DFT results

1. BaCaIn2Al2Te8 (P422), (001)-plane biaxial strain: -3%: GGA-PBEsol frequency of the lowest Γ-point optical mode (negative values denote imaginary frequencies) 39.08 cm⁻¹
2. Zn6SSe4Te (P3m1): mTASK electron band mass 0.19 m_0
3. V2Ru (C2/m): mBEEF near-Fermi-level density of states (DOS, window half-width ≈ 0.4 eV) 0.736 states/eV per atom
4. NH4At (Imm2): GGA-PBEsol E_f -0.50 eV per atom